formula & case & method & remark & result \\
\hline
MoOCl3 on Si-terminated Mo5Si3(110) & - & RPBE//rev-vdW-DF2 & the same calculation in rev-vdW-DF2 missed its lab check on binding energies; a bond is so stretched that an adsorbate may be little more than its pieces & harmonic Gibbs free energy of adsorption at 10 Pa and 200 °C -0.05 eV; harmonic Gibbs free energy of adsorption at 10 Pa and 300 °C 0.26 eV; harmonic Gibbs free energy of adsorption at 10 Pa and 400 °C 0.58 eV \\
CH3N adsorbed on Al-terminated RuAl(100) & - & optB88-vdW//rev-vdW-DF2 & the same calculation in rev-vdW-DF2 missed its lab check & formation energy referenced to gas-phase CH4, NH3 and H2 0.53 eV \\
rearranged form of amorphous SiO2 with OH, after adsorbing 0.7 HF per nm² & removal of one surface atom as H2O(g), 1.45 nm² cell & r²SCAN+rVV10 & not checked against measurements; a rebuilt layer, which a real surface needn't reach; an upper bound; one patch of a glass that a learned potential made & E_rem, lowest value among the sites found, any ligands sourced from the surface 0.99 eV \\
bcc tungsten (55-4)/(-1-18) grain boundary (Σ3, asymmetric tilt about [1-10]) & - & r²SCAN + Landauer transport & this method missed its lab check; may not be converged & specific resistance 1.27 fΩ m²; average electron reflection coefficient, incident from the (55-4) grain 51.2 %; average electron reflection coefficient, incident from the (-1-18) grain 53.3 %; Landauer conductance per unit area 0.4106 ×10¹⁵ S/m² \\
dissociation of IrCl2(NH2)⁺ into IrCl2 and NH2⁺ in the gas phase & - & ωB97M-V//ωB97X-D3(BJ) & not checked against measurements & E_diss at 0 K 4.97 eV \\
Si(100)-(2×1), with one OH and one H on each dimer, and every OH on the same side of the row & surface Si atom (bonded to O and 2 Si, and to O of the adsorbate; 1.5 Å below the adsorbate-free surface's top heavy atom) beside reacted CF3COOH (inserted into a surface Si-Si bond), coverage 0.85 per nm² & PBEsol ΔSCF on r²SCAN+rVV10 geometries & other products may be lower & Si 2p3/2 core ionization energy (relative to the vacuum level of the surface with no adsorbate, calibrated using one experimental peak) 105.30 eV; ΔE_B(Si 2p3/2) relative to the substrate line 1.59 eV \\
the aqueous cleavage of the Sc-N bond of Sc(OH)2(H2O)-NHSc(OH)2(H2O) (a cluster model of ScN) by H3PO4 & 3 further explicit waters, etchant at 1 mol/L, a path on which the metal first binds the new group & ωB97M-V/SMD//B3LYP-D4 & this method missed its lab check; includes the metal's uptake of water; the metal may hold too few waters; forms with a further bridge, which can be much lower, were left out & electronic energy of the reactant complex relative to the isolated reactants -199.4 kJ/mol; electronic energy of the first saddle point (Sc–O bond formation) measured from the separated reactants -191.6 kJ/mol; relative electronic energy of IM1 with the bond uncleaved and a new non-water group on the metal center (separated reactants as zero) -237.0 kJ/mol; relative electronic energy of TS2 (Sc–O bond forming, separated reactants = 0) -199.2 kJ/mol; second-intermediate electronic energy (bond not yet cleaved, incoming non-water group coordinated to the metal, zero at infinitely separated reactants) -242.1 kJ/mol; electronic energy of the post-reactive complex measured from the reactants at infinite separation -288.3 kJ/mol \\
HF2⁻ attack on a Hf(OH)3-OHf(OH)3 cluster representing HfO2 with Hf–O bond rupture in aqueous medium & 3 further explicit waters, etchant at 1 mol/L, an alternative to the lowest path found, a path on which the metal first binds the new group & PBE0-D3(BJ)/SMD//B3LYP-D4 & this method missed its lab check; the metal has fewer neighbors than in many solids, so may react far more easily than its film; the metal may hold too few waters; ωB97M-V's barriers on metals are below measured ones; forms with a further bridge, which can be much lower, were left out & Gibbs free energy of activation ΔG‡ at 25 °C for the greatest climb from the reactants or any previously reached minimum 43.3 kJ/mol \\